Calculated properties

1. monoclinic BaBiO<sub>3</sub> in C2/m, No. 12, -1% biaxial strain in the (001) plane: SevenNet-l3i5 (machine-learned potential) frequency of the lowest Γ-point optical mode (negative values denote imaginary frequencies) 55.56 1/cm